Compound & Symmetry & Theory & Re ε_r at 633 nm wavelength & Imaginary part of the dielectric function at 633 nm \\
\hline
Ta2Nb9 & C2/m & r²SCAN & -2.0 & 15 \\
Sc6Pt13In4 & Im-3m & r²SCAN & 8.2 & 23 \\
VMo2 & Cmcm & r²SCAN & -0.85 & 29 \\
La8Bi3SbTe4 & R-3m & r2SCAN+rVV10 & 8.7 & 5.9 \\
Sc5Pd6Cu & Immm & r²SCAN & -3.1 & 6.4 \\
BaPd5Ga2 & Immm & r²SCAN & -1.6 & 24 \\
Ba2Ir2Zn3Ga & Cm & r²SCAN & -6.2 & 16 \\
SrNi3Zn2 & P6/mmm & r²SCAN & -8.4 & 13 \\